Crystal & Symmetry & System & Functional & Remark & Result \\
\hline
TbScTa2O8 & No. 3 & - & r²SCAN & - & bulk modulus 135 GPa \\
delafossite CuGaO2 & R-3m & - & r2SCAN+rVV10 with independent particles and HSE06's gap, where absorption reaches 1 per μm & by direct transitions alone, 1.93 eV above the indirect gap & photon energy at which absorption reaches 1 per μm 4.43 eV \\
MgPd6SnB & No. 129 & - & r²SCAN & - & density 9.81 g/cm³; energy above competing phases -9 meV/atom; cohesive energy 4.50 eV/atom; states at Fermi level 0.35 per eV per atom \\
Ag3Ta3O6(BO3)2 & No. 189 & - & r²SCAN & - & net magnetic moment 0.00 μB per atom \\
AgH3F4 & No. 148 & - & r2SCAN+D4 & - & density-of-states mass of the electrons 0.64 mₑ; electrons' least distance to the next band, among the states near their edge 4.27 eV; electron mass in the lightest direction 0.62 mₑ; electron mass in the heaviest direction 0.72 mₑ; electrons' distance to the next band at their edge 4.58 eV; density-of-states mass of the holes 21.56 mₑ \\
K2NiF4-type caesium tetrachlorocadmate & - & - & r2SCAN+rVV10 & - & calculated Kane energy of the transition across the least direct gap 1.75 eV \\
VMo2P & No. 121 & - & r²SCAN & - & formation energy -0.49 eV per atom \\
rubidium tribromide (RbBr3) & No. 166 & - & r2SCAN with independent particles and HSE06's gap, at 589 nm & - & birefringence at 589 nm, if that lies below the direct gap 1.261; refractive index at 589 nm, if that lies below the direct gap 2.16 \\
orthorhombic cupric sulfide & No. 63 & wavelength: 633, thickness: 10 & PBE & - & yellowness b* 2; chroma C* 12; share of sunlight that a flat surface absorbs 62 %; transmittance of daylight through a film 10 nm thick 53 %; width of the hyperbolic range of photon energy 0.92 eV; contrast of the reflectance between polarisations at 633 nm 26 points \\
NaLi2VO4 & No. 121 & gap: G0W0 & the Bethe-Salpeter equation (on r2SCAN's bands) & - & binding energy of the lowest singlet exciton by the Bethe-Salpeter equation 2.587 eV; height of the first bright exciton above the lowest singlet 320 meV; separation of the lowest singlet from the first that isn't dark 320 meV; total oscillator strength of the first bright exciton 0.86 per nm³; best-polarised oscillator strength of the first bright exciton 1.3 per nm³; height of the lowest singlet exciton above the lowest triplet 328.5 meV \\
NaAuO2 & C2/m & - & HSE06 & without LO-TO splitting & highest zone-center phonon frequency 604 cm⁻¹ \\
MgZnSi2O6 & C2/c & - & r²SCAN & - & mean electron effective mass 0.40 electron masses \\